Au2SnS3 (Cc)
functional: PBEsol
remark: without LO-TO splitting
maximum zone-center phonon frequency (no LO-TO splitting): 369 cm⁻¹

In3Al2Sb2As3 (R3m), +1% uniaxial strain along [1-100]
functional: r²SCAN
min. optical phonon freq. at Γ (imag. as negative): 30.52 cm⁻¹

Sc$_3$InN$_4$ (Cmmm), (001) in-plane biaxial strain of +1.5%
functional: r²SCAN
volume: 12.1 A^3/atom

NaAuBaSe$_2$ (P2/c)
functional: r2SCAN+rVV10
remark: doubtful: it includes the strain energy of another functional's geometry
heat of formation: -1.38 eV atom⁻¹

SiGe (P-6m2)
functional: HSE06
computed minimum vertical band gap: 1.164 eV

TiRh$_2$Al$_3$ (Pm)
functional: PBEsol
polycrystalline longitudinal sound velocity: 5.949 km/s
S-wave velocity of the polycrystalline material: 2.972 km/s
θ$_D$ from the mean sound velocity: 407.9 K

SrCu2SiSe4 (I-42m)
functional: r2SCAN+rVV10
volume: 22.5 A^3/atom

Sr$_3$CaRh$_6$Mg$_2$ (R3m)
functional: rev-vdW-DF2
remark: doubtful: it includes the strain energy of another functional's geometry
excess enthalpy over a mechanical mixture of R-3m Ca$_2$Rh$_3$Mg and R-3m Sr$_2$Rh$_3$Mg: 4.888 meV atom⁻¹

In$_5$N$_4$ (R-3m)
functional: rVV10
computed VBM–CBM gap: 0.00 eV

ScMnPb (P6$_3$/mmc)
functional: HSE06
remark: doubtful
volume: 22.0 A^3/atom

GeSbAs$_2$ (Cm)
functional: SG4
remark: doubtful: it relaxed to a cell whose proportions differ from the given one's by over 8%
volume: 21.6 A^3/atom

Ta$_3$RuVN$_5$ (P3m1)
functional: LDA
electronic density of states near the Fermi level (within about 0.2 eV): 0.387 states/eV per atom